Relaxed structures from a DFT study of Al on Ga's site near the interface of amorphous HfO2 on amorphous InGa3Zn2O8

They can include metastable forms and reference structures, such as a clean host or a free molecule. Learned potentials proposed many of the starting structures, and made any amorphous part.

A periodic cell (AlGa29Hf40In10O160Zn20, charge -1, net moment 1 μB), relaxed in r2SCAN:
260
Lattice="11 0 0 0 11 0 0 0 25.96" pbc="T T T"
O 6.292 8.376 0.005
Ga 0.871 4.844 0.196
O 0.623 1.321 0.361
Al 1.821 9.297 0.585
O 4.515 5.739 0.732
O 0.643 7.998 0.735
O 4.306 10.986 0.658
O 10.275 5.822 0.949
O 3.42 8.476 0.901
Zn 4.774 1.887 0.986
In 9.731 2.439 1.089
O 7.686 9.959 1.323
Zn 7.277 0.853 1.717
O 1.834 5.493 1.685
O 7.187 5.872 1.707
Zn 7.096 7.971 1.792
In 9.788 9.837 1.818
O 1.084 10.317 1.875
Ga 1.407 1.268 2.107
O 6.227 2.62 2.128
Zn 5.726 4.574 2.106
Ga 4.504 9.771 2.093
O 3.157 2.015 2.162
Ga 0.5 6.773 2.249
O 9.086 7.791 2.295
O 0.589 3.018 2.37
O 9.343 0.861 2.462
O 8.885 3.712 2.548
Ga 8.9 5.591 2.527
In 3.461 6.762 2.476
Zn 2.641 3.825 2.7
O 5.23 8.073 2.846
O 5.767 0.058 2.983
O 1.692 7.854 3.145
O 4.244 4.896 3.374
O 3.345 10.154 3.478
Zn 7.559 2.831 3.636
O 10.594 5.787 3.551
Zn 4.052 1.001 3.702
Ga 1.497 9.664 3.724
Ga 0.178 4.061 3.878
O 1.182 0.74 4.03
O 10.332 9.647 3.961
O 8.171 6.066 4.266
In 10.095 0.802 4.505
In 9.091 7.95 4.474
Ga 6.757 10.652 4.463
O 1.909 4.256 4.558
Ga 5.465 7.888 4.704
O 7.123 8.883 4.654
O 8.021 0.995 4.92
O 3.459 6.892 4.868
O 10.243 2.968 5.027
O 6.592 3.571 5.077
Ga 3.473 5.043 5.168
O 3.693 1.968 5.261
Ga 7.221 5.195 5.536
O 1.628 9.324 5.591
O 5.893 6.436 5.709
O 5.89 0.228 5.981
In 1.912 1.234 6.013
Ga 2.765 8.027 6.124
Zn 5.072 2.9 6.168
O 4.585 8.69 6.333
O 9.748 7.907 6.447
O 10.828 0.334 6.547
Zn 0.025 9.325 6.688
Ga 7.47 1.11 6.766
Ga 10.457 3.403 6.8
O 4.083 4.525 6.847
Ga 4.753 10.376 7.117
O 1.076 2.667 7.305
O 7.938 5.195 7.261
O 10.542 5.157 7.279
O 3.046 0.019 7.402
Zn 5.667 7.231 7.412
O 6.322 2.325 7.569
O 9.105 2.317 7.572
Ga 9.129 6.618 7.611
O 2.047 7.441 7.716
O 8.331 10.758 7.785
Ga 9.947 0.633 8.218
O 7.414 7.649 8.235
Zn 0.943 5.883 8.264
O 5.786 10.405 8.625
In 7.703 3.61 8.668
O 0.395 9.838 8.666
Ga 4.218 4.66 8.78
O 4.56 6.652 8.888
Ga 7.458 9.425 8.858
Ga 2.208 10.342 8.904
Zn 1.772 2.655 9.021
Zn 5.473 1.526 9.174
O 3.778 2.862 9.156
O 10.215 6.908 9.207
Ga 2.864 7.394 9.453
O 6.023 4.614 9.612
O 2.376 5.47 9.601
O 3.473 9.181 9.587
O 1.961 0.778 9.987
Ga 10.727 8.694 10.012
O 9.919 1.022 10.061
O 7.187 2.044 10.079
O 8.956 9.341 10.14
In 6.344 6.644 10.186
O 8.878 4.16 10.453
O 6.438 8.833 10.496
O 1.349 7.85 10.608
Ga 9.571 5.876 10.67
Ga 4.88 9.893 10.68
O 4.864 0.715 10.802
O 1.139 3.148 10.768
Ga 8.305 0.923 11.016
Zn 0.497 0.456 11.157
In 3.329 2.004 11.206
O 8.167 6.861 11.197
Ga 1.852 4.817 11.403
Zn 7.205 3.471 11.53
O 3.547 4.036 11.696
O 10.99 5.339 11.694
Ga 7.967 8.801 11.695
O 5.096 6.697 11.873
O 0.098 9.621 11.871
In 10.263 3.144 12.001
O 7.7 10.677 12.227
O 4.524 9.382 12.4
O 8.333 2.102 12.509
Ga 4.745 5.075 12.522
Ga 1.148 8.061 12.498
O 10.987 1.308 12.845
O 2.12 6.344 12.829
O 2.826 0.959 12.941
O 6.241 4.125 12.981
Zn 5.699 8.07 13.197
O 1.305 3.746 13.345
O 10.603 7.428 13.421
O 7.602 8.248 13.393
Zn 10.367 10.415 13.472
Zn 3.465 10.237 13.64
O 9.72 4.197 13.808
Hf 0.254 5.533 13.867
Hf 7.419 0.811 14.083
Hf 1.574 1.971 14.098
O 2.12 8.635 14.071
O 4.298 5.25 14.373
Zn 8.934 7.473 14.54
O 5.734 2.025 14.704
Hf 3.182 6.931 14.707
O 8.917 10.679 14.744
Hf 5.731 4.018 15.04
O 4.922 7.95 14.978
O 0.511 10.767 15.068
O 8.48 2.142 15.339
O 6.123 10.617 15.282
O 1.661 5.683 15.367
O 3.051 2.466 15.504
O 3.302 10.593 15.539
O 7.319 5.069 15.589
O 10.069 5.964 15.614
O 0.43 2.167 15.775
Hf 9.126 4.101 15.796
Hf 9.944 0.846 16.112
Hf 4.608 0.997 16.114
O 7.952 7.894 16.161
Hf 1.575 9.461 16.153
Hf 6.165 8.864 16.431
O 2.706 7.672 16.609
O 10.996 8.115 16.715
O 5.411 3.928 17.03
O 10.954 4.117 17.044
Hf 0.683 6.21 17.078
Hf 1.833 2.99 17.156
O 10.1 10.385 17.514
O 5.945 1.195 17.623
O 5.475 7.175 17.553
O 8.436 4.267 17.712
Hf 9.133 8.493 17.748
Hf 6.843 5.619 17.803
O 9.516 1.829 17.893
O 3.493 1.872 17.898
O 4.939 9.697 17.943
O 7.485 9.69 17.919
O 2.144 10.106 17.897
O 2.179 4.828 18.015
Hf 3.684 8.07 18.44
O 1.04 1.794 18.575
O 8.233 6.84 18.68
Hf 5.275 2.834 18.809
Hf 10.052 3.642 18.892
O 10.747 5.761 18.901
O 1.652 7.512 18.989
Hf 6.4 10.929 19.23
Hf 10.062 0.415 19.266
Hf 2.665 0.501 19.325
O 6.063 4.767 19.419
O 10.133 8.434 19.549
O 3.831 6.446 19.681
O 6.914 2.088 19.8
Hf 1.775 5.621 19.924
O 4.62 0.921 20.001
O 3.243 9.41 20.099
O 8.352 10.804 20.131
O 8.842 4.518 20.25
O 0.771 10.786 20.18
O 0.717 3.903 20.326
O 4.184 3.43 20.439
Hf 9.459 6.492 20.441
O 9.843 2.083 20.474
Hf 0.967 8.769 20.519
O 6.135 9.744 20.953
O 2.352 1.612 21.139
Hf 4.737 5.31 21.184
Hf 7.621 3.242 21.291
O 0.407 6.786 21.265
O 8.051 7.682 21.311
Hf 0.546 2.297 21.538
O 2.651 5.58 21.751
Hf 8.105 9.62 21.818
Hf 4.363 9.037 21.872
O 10.263 9.487 21.925
Hf 4.201 1.992 22.013
O 6.636 4.885 21.982
O 5.299 7.17 22.009
O 2.273 8.434 22.164
O 9.135 5.701 22.449
O 6.222 2.123 22.497
O 4.195 10.949 22.529
O 4.234 3.958 22.908
Hf 7.239 6.664 22.942
O 8.691 2.815 22.956
O 0.454 3.477 23.129
Hf 1.622 6.751 23.083
O 0.444 0.917 23.238
O 7.23 8.684 23.505
O 8.674 10.752 23.501
Hf 10.657 10.142 23.748
Hf 9.629 4.4 23.897
O 0.271 8.179 23.926
O 3.149 1.688 24.036
O 4.301 8.904 24.009
Hf 7.093 2.183 24.405
O 3.105 6.361 24.402
O 0.313 5.781 24.516
O 5.795 5.961 24.463
Hf 3.883 10.828 24.578
O 6.064 0.292 24.671
Hf 1.256 2.193 24.663
O 8.502 6.508 24.717
Hf 4.145 4.482 24.792
O 1.944 10.189 25.033
O 8.017 3.907 25.085
Hf 7.487 9.959 25.16
O 5.415 2.991 25.388
Hf 10.192 7.356 25.409
Hf 4.628 7.453 25.379
O 10.668 3.498 25.528
O 2.331 3.824 25.467
O 9.609 9.404 25.526
Zn 7.19 5.475 25.814
O 8.203 1.254 25.875

A periodic cell (AlGa29Hf40In10O160Zn20), relaxed in r2SCAN:
260
Lattice="11 0 0 0 11 0 0 0 25.96" pbc="T T T"
O 6.271 8.383 0.015
Ga 0.865 4.85 0.187
O 0.613 1.324 0.37
Al 1.81 9.307 0.59
O 4.506 5.746 0.747
O 4.3 10.987 0.668
O 0.61 8.026 0.758
O 3.404 8.476 0.912
Zn 4.761 1.89 0.975
O 10.265 5.831 0.953
In 9.729 2.436 1.09
O 7.679 9.96 1.328
Zn 7.261 0.853 1.707
O 1.822 5.497 1.686
O 7.18 5.868 1.708
Zn 7.084 7.969 1.784
In 9.779 9.832 1.814
O 1.08 10.325 1.891
Ga 1.403 1.27 2.109
O 6.207 2.623 2.136
Zn 5.701 4.58 2.077
Ga 4.494 9.77 2.095
O 3.152 2.016 2.171
Ga 0.493 6.776 2.25
O 9.063 7.791 2.311
O 0.585 3.015 2.382
O 9.34 0.858 2.467
Ga 8.894 5.595 2.522
In 3.451 6.763 2.468
O 8.886 3.713 2.554
Zn 2.625 3.829 2.696
O 5.22 8.074 2.854
O 5.766 0.059 2.989
O 1.685 7.851 3.157
O 4.233 4.893 3.377
O 3.345 10.155 3.49
Zn 7.536 2.859 3.62
O 10.585 5.791 3.555
Zn 4.051 1.006 3.699
Ga 1.496 9.662 3.725
Ga 0.166 4.065 3.879
O 1.173 0.738 4.045
O 10.316 9.645 3.968
O 8.165 6.058 4.273
In 10.085 0.801 4.498
In 9.077 7.945 4.473
Ga 6.75 10.644 4.464
O 1.896 4.259 4.567
Ga 5.452 7.878 4.706
O 7.11 8.878 4.671
O 8.02 0.973 4.931
O 3.461 6.893 4.87
O 10.241 2.962 5.029
O 6.599 3.558 5.097
Ga 3.463 5.043 5.163
O 3.683 1.962 5.267
Ga 7.215 5.19 5.54
O 1.621 9.325 5.593
O 5.888 6.43 5.713
O 5.875 0.23 5.975
In 1.903 1.226 6.009
Ga 2.757 8.025 6.12
Zn 5.061 2.895 6.171
O 4.577 8.686 6.335
O 9.742 7.896 6.444
O 10.815 0.324 6.546
Zn 0.015 9.315 6.681
Ga 7.456 1.103 6.762
Ga 10.45 3.395 6.798
O 4.075 4.524 6.84
Ga 4.744 10.373 7.112
O 1.059 2.641 7.308
O 10.539 5.143 7.29
O 7.941 5.188 7.262
O 3.036 0.012 7.395
Zn 5.659 7.227 7.411
O 6.313 2.318 7.569
O 9.092 2.312 7.564
Ga 9.121 6.615 7.613
O 2.039 7.433 7.707
O 8.318 10.751 7.776
Ga 9.932 0.627 8.204
O 7.409 7.645 8.223
Zn 0.932 5.882 8.272
O 5.781 10.399 8.614
In 7.694 3.603 8.667
O 0.392 9.825 8.656
Ga 4.208 4.662 8.775
O 4.55 6.653 8.883
Ga 7.449 9.417 8.852
Ga 2.2 10.336 8.9
Zn 1.772 2.657 9.016
O 3.772 2.865 9.146
Zn 5.466 1.532 9.175
O 10.206 6.904 9.201
Ga 2.854 7.39 9.446
O 6.015 4.62 9.581
O 2.372 5.466 9.594
O 3.466 9.176 9.573
O 1.95 0.776 9.97
O 9.914 1.007 10.037
Ga 10.721 8.695 10.011
O 7.181 2.043 10.078
O 8.947 9.333 10.126
In 6.33 6.639 10.187
O 8.869 4.161 10.435
O 6.429 8.83 10.482
O 1.341 7.843 10.596
Ga 9.562 5.872 10.669
Ga 4.871 9.889 10.674
O 4.84 0.711 10.781
O 1.137 3.147 10.757
Ga 8.31 0.927 11.01
Zn 0.493 0.451 11.145
In 3.313 2.002 11.207
O 8.155 6.859 11.18
Ga 1.848 4.812 11.409
Zn 7.218 3.469 11.539
O 3.545 4.033 11.684
O 10.98 5.33 11.684
Ga 7.957 8.803 11.686
O 5.082 6.693 11.864
O 0.087 9.611 11.854
In 10.27 3.147 12.013
O 7.695 10.678 12.21
O 4.524 9.38 12.391
O 8.346 2.103 12.496
Ga 4.736 5.072 12.524
Ga 1.141 8.05 12.491
O 10.976 1.295 12.82
O 2.112 6.331 12.817
O 2.808 0.945 12.927
O 6.239 4.129 12.969
Zn 5.695 8.065 13.194
O 1.285 3.728 13.331
O 10.592 7.418 13.402
O 7.599 8.242 13.38
Zn 10.37 10.411 13.466
Zn 3.462 10.229 13.636
O 9.706 4.203 13.803
Hf 0.247 5.529 13.867
Hf 7.411 0.805 14.083
Hf 1.557 1.946 14.101
O 2.111 8.628 14.056
O 4.298 5.248 14.37
Zn 8.924 7.46 14.538
O 5.723 2.026 14.697
Hf 3.178 6.931 14.708
O 8.921 10.678 14.733
Hf 5.738 4.019 15.038
O 4.917 7.95 14.97
O 0.53 10.8 15.052
O 8.462 2.138 15.333
O 6.124 10.618 15.272
O 1.657 5.679 15.364
O 3.026 2.446 15.497
O 3.304 10.581 15.533
O 7.325 5.068 15.585
O 10.067 5.96 15.609
O 0.39 2.2 15.757
Hf 9.13 4.092 15.802
Hf 9.935 0.852 16.108
Hf 4.598 0.997 16.11
O 7.946 7.892 16.157
Hf 1.565 9.467 16.153
Hf 6.16 8.865 16.43
O 2.698 7.678 16.602
O 10.99 8.117 16.702
O 5.404 3.934 17.022
O 10.95 4.127 17.053
Hf 0.68 6.214 17.079
Hf 1.821 2.997 17.151
O 5.468 7.179 17.547
O 10.111 10.387 17.502
O 5.937 1.2 17.616
O 8.431 4.271 17.712
Hf 9.13 8.497 17.742
Hf 6.841 5.626 17.799
O 9.506 1.833 17.887
O 3.487 1.879 17.892
O 4.937 9.703 17.939
O 7.486 9.7 17.906
O 2.143 10.107 17.892
O 2.176 4.831 18.014
Hf 3.677 8.076 18.437
O 1.033 1.794 18.561
O 8.229 6.847 18.679
Hf 5.268 2.841 18.803
Hf 10.044 3.646 18.897
O 10.742 5.767 18.904
O 1.645 7.516 18.984
Hf 6.393 10.934 19.223
Hf 10.053 0.416 19.259
Hf 2.659 0.507 19.319
O 6.058 4.772 19.413
O 10.127 8.442 19.545
O 3.825 6.454 19.678
O 6.906 2.094 19.797
Hf 1.768 5.624 19.923
O 4.613 0.926 19.997
O 3.237 9.415 20.096
O 8.344 10.807 20.125
O 0.764 10.791 20.174
O 0.714 3.904 20.327
O 8.838 4.524 20.257
O 4.179 3.435 20.436
Hf 9.451 6.5 20.441
O 9.841 2.083 20.467
Hf 0.961 8.774 20.514
O 6.125 9.748 20.945
O 2.346 1.612 21.136
Hf 4.73 5.317 21.177
Hf 7.609 3.249 21.288
O 0.399 6.793 21.266
O 8.043 7.688 21.315
Hf 0.54 2.295 21.535
O 2.646 5.588 21.75
Hf 8.09 9.628 21.814
Hf 4.356 9.042 21.869
O 10.249 9.494 21.924
Hf 4.197 1.994 22.005
O 6.626 4.892 21.982
O 5.288 7.174 22.011
O 2.266 8.442 22.162
O 6.215 2.129 22.502
O 9.125 5.71 22.461
O 4.193 10.954 22.533
O 8.688 2.812 22.948
O 4.223 3.959 22.905
Hf 7.226 6.671 22.942
O 0.453 3.475 23.132
Hf 1.615 6.76 23.078
O 0.438 0.919 23.241
O 7.201 8.697 23.5
O 8.658 10.758 23.505
Hf 10.641 10.149 23.743
Hf 9.632 4.392 23.883
O 0.27 8.19 23.932
O 3.145 1.694 24.041
O 4.287 8.908 24.012
Hf 7.089 2.191 24.404
O 3.09 6.36 24.41
O 0.304 5.788 24.516
O 5.779 5.965 24.469
Hf 3.88 10.833 24.578
O 6.059 0.303 24.688
Hf 1.252 2.191 24.665
O 8.478 6.553 24.727
Hf 4.134 4.483 24.781
O 1.943 10.203 25.046
O 8.01 3.924 25.067
Hf 7.474 9.954 25.156
O 5.411 3.002 25.398
Hf 10.184 7.361 25.403
Hf 4.612 7.456 25.375
O 10.661 3.503 25.532
O 2.324 3.824 25.475
O 9.597 9.412 25.531
Zn 7.188 5.487 25.808
O 8.196 1.278 25.892

A periodic cell (AlGa29Hf40In10O160Zn20), relaxed in HSE06:
260
Lattice="11 0 0 0 11 0 0 0 25.96" pbc="T T T"
O 6.269 8.39 0.017
Ga 0.865 4.861 0.171
O 0.621 1.336 0.385
Al 1.809 9.314 0.602
O 4.502 5.76 0.745
O 4.313 10.992 0.671
O 0.606 8.038 0.762
O 10.267 5.848 0.943
O 3.404 8.485 0.913
Zn 4.758 1.899 0.985
In 9.746 2.44 1.103
O 7.696 9.968 1.309
Zn 7.272 0.856 1.693
O 1.82 5.499 1.67
O 7.188 5.866 1.709
Zn 7.085 7.972 1.783
In 9.775 9.834 1.822
O 1.072 10.329 1.901
Ga 1.403 1.268 2.123
O 6.211 2.628 2.141
Zn 5.699 4.591 2.082
Ga 4.492 9.776 2.097
O 3.147 2.018 2.181
Ga 0.499 6.775 2.242
O 9.056 7.802 2.327
O 0.587 3.006 2.401
O 9.349 0.859 2.474
Ga 8.899 5.604 2.528
In 3.45 6.768 2.457
O 8.898 3.722 2.551
Zn 2.613 3.836 2.696
O 5.208 8.079 2.858
O 5.769 0.057 2.99
O 1.697 7.848 3.14
O 4.219 4.91 3.37
O 10.594 5.786 3.538
O 3.337 10.163 3.481
Zn 7.54 2.875 3.615
Zn 4.044 1.008 3.704
Ga 1.498 9.656 3.724
Ga 0.162 4.064 3.883
O 10.304 9.647 3.966
O 1.17 0.733 4.063
O 8.187 6.062 4.285
In 10.087 0.795 4.502
In 9.062 7.96 4.479
Ga 6.749 10.649 4.464
O 1.892 4.268 4.567
Ga 5.446 7.88 4.705
O 7.101 8.883 4.66
O 8.026 0.96 4.942
O 3.465 6.899 4.876
O 10.253 2.957 5.036
O 6.604 3.577 5.091
Ga 3.453 5.056 5.156
O 3.685 1.949 5.285
Ga 7.224 5.202 5.546
O 1.609 9.301 5.582
O 5.901 6.443 5.711
O 5.875 0.228 5.974
In 1.903 1.233 6.014
Ga 2.761 8.028 6.12
Zn 5.067 2.908 6.167
O 4.575 8.692 6.328
O 9.734 7.897 6.44
O 10.805 0.322 6.554
Zn 0.017 9.316 6.689
Ga 7.446 1.096 6.761
Ga 10.456 3.397 6.803
O 4.073 4.533 6.829
Ga 4.742 10.374 7.107
O 1.053 2.624 7.317
O 10.549 5.141 7.289
O 7.954 5.188 7.264
Zn 5.663 7.234 7.411
O 3.029 10.998 7.386
O 6.324 2.321 7.568
O 9.094 2.328 7.573
Ga 9.128 6.614 7.611
O 2.054 7.429 7.705
O 8.309 10.762 7.784
Ga 9.914 0.65 8.194
O 7.41 7.649 8.22
Zn 0.933 5.898 8.271
O 5.782 10.393 8.602
In 7.693 3.609 8.673
O 0.416 9.806 8.662
Ga 4.216 4.673 8.763
Ga 7.451 9.414 8.848
O 4.552 6.662 8.887
Ga 2.207 10.34 8.902
Zn 1.787 2.657 9.02
Zn 5.479 1.542 9.181
O 3.779 2.881 9.152
O 10.205 6.897 9.204
Ga 2.857 7.393 9.443
O 6.02 4.642 9.549
O 2.378 5.467 9.592
O 3.461 9.179 9.585
O 1.96 0.78 9.972
O 9.91 0.992 10.026
Ga 10.73 8.69 10.01
O 7.183 2.063 10.093
O 8.954 9.322 10.119
In 6.328 6.642 10.189
O 8.871 4.163 10.439
O 6.432 8.833 10.474
O 1.344 7.829 10.598
Ga 9.563 5.868 10.672
Ga 4.873 9.888 10.672
O 4.832 0.707 10.767
O 1.131 3.154 10.758
Ga 8.316 0.945 11.01
Zn 0.488 0.449 11.131
In 3.323 2.001 11.205
O 8.154 6.859 11.161
Ga 1.851 4.814 11.398
Zn 7.262 3.483 11.571
O 3.538 4.022 11.695
O 10.982 5.329 11.689
Ga 7.96 8.812 11.669
O 0.099 9.602 11.847
O 5.104 6.668 11.872
In 10.3 3.148 12.039
O 7.702 10.693 12.201
O 4.54 9.378 12.387
O 8.387 2.104 12.498
Ga 4.735 5.055 12.531
Ga 1.147 8.038 12.49
O 0.014 1.293 12.82
O 2.115 6.323 12.818
O 2.839 0.959 12.929
O 6.226 4.103 12.981
Zn 5.708 8.059 13.19
O 1.284 3.723 13.344
O 10.606 7.413 13.408
O 7.613 8.248 13.356
Zn 10.405 10.418 13.466
Zn 3.467 10.225 13.626
O 9.716 4.205 13.809
Hf 0.261 5.526 13.87
Hf 7.432 0.797 14.091
Hf 1.586 1.947 14.106
O 2.123 8.619 14.05
O 4.305 5.243 14.374
Zn 8.934 7.478 14.526
O 5.75 2.018 14.722
Hf 3.19 6.929 14.708
O 8.943 10.681 14.726
O 4.934 7.937 14.968
Hf 5.734 4.009 15.053
O 0.541 10.779 15.064
O 8.496 2.129 15.335
O 6.143 10.612 15.279
O 1.667 5.688 15.364
O 3.055 2.448 15.502
O 3.313 10.581 15.527
O 7.324 5.048 15.598
O 10.083 5.947 15.614
O 0.433 2.173 15.769
Hf 9.136 4.091 15.804
Hf 9.958 0.842 16.11
Hf 4.617 0.981 16.118
O 7.969 7.901 16.151
Hf 1.588 9.452 16.158
Hf 6.173 8.85 16.436
O 2.724 7.679 16.6
O 0.008 8.104 16.716
O 5.418 3.932 17.042
O 10.959 4.107 17.051
Hf 0.68 6.192 17.079
Hf 1.839 2.982 17.156
O 10.104 10.376 17.505
O 5.948 1.188 17.627
O 5.493 7.166 17.553
O 8.449 4.262 17.716
Hf 9.139 8.485 17.747
Hf 6.849 5.598 17.816
O 9.534 1.823 17.889
O 3.502 1.866 17.891
O 4.948 9.686 17.933
O 7.488 9.674 17.916
O 2.161 10.095 17.893
O 2.173 4.823 18.011
Hf 3.691 8.061 18.442
O 1.058 1.778 18.565
O 8.243 6.832 18.68
Hf 5.277 2.82 18.816
Hf 10.062 3.635 18.902
O 10.758 5.751 18.913
O 1.664 7.504 18.991
Hf 6.402 10.918 19.224
Hf 10.068 0.407 19.26
Hf 2.669 0.494 19.32
O 6.086 4.739 19.436
O 10.137 8.423 19.55
O 3.834 6.424 19.668
O 6.91 2.079 19.813
Hf 1.776 5.615 19.922
O 4.621 0.918 19.996
O 3.26 9.399 20.095
O 8.356 10.794 20.119
O 0.78 10.772 20.166
O 0.73 3.891 20.33
O 8.859 4.508 20.267
O 4.193 3.426 20.446
Hf 9.458 6.492 20.442
O 9.877 2.065 20.461
Hf 0.969 8.761 20.512
O 6.138 9.747 20.947
O 2.359 1.596 21.139
Hf 4.727 5.313 21.187
Hf 7.587 3.267 21.287
O 0.408 6.786 21.268
O 8.059 7.685 21.323
Hf 0.559 2.285 21.538
O 2.652 5.592 21.75
Hf 8.102 9.624 21.811
Hf 4.369 9.046 21.874
O 10.26 9.494 21.925
Hf 4.203 1.99 22.013
O 6.619 4.905 21.993
O 5.287 7.177 22.005
O 2.276 8.44 22.154
O 6.214 2.145 22.514
O 9.119 5.709 22.47
O 4.21 10.955 22.545
O 8.681 2.815 22.933
O 4.218 3.956 22.908
Hf 7.226 6.68 22.945
O 0.455 3.46 23.136
Hf 1.624 6.768 23.075
O 0.446 0.918 23.252
O 7.185 8.709 23.484
O 8.669 10.742 23.506
Hf 10.649 10.147 23.743
Hf 9.645 4.377 23.866
O 0.291 8.197 23.936
O 3.147 1.689 24.049
O 4.283 8.913 24.015
Hf 7.089 2.212 24.412
O 3.093 6.363 24.412
O 0.303 5.791 24.505
O 5.776 5.976 24.473
Hf 3.889 10.835 24.588
O 6.08 0.313 24.702
Hf 1.258 2.192 24.676
O 8.471 6.61 24.728
Hf 4.136 4.494 24.778
O 8.01 3.955 25.032
Hf 7.482 9.945 25.144
O 1.956 10.214 25.065
O 5.41 3.018 25.406
Hf 10.194 7.366 25.397
Hf 4.611 7.463 25.377
O 10.663 3.508 25.537
O 2.325 3.83 25.466
O 9.608 9.415 25.528
Zn 7.209 5.513 25.801
O 8.21 1.327 25.901
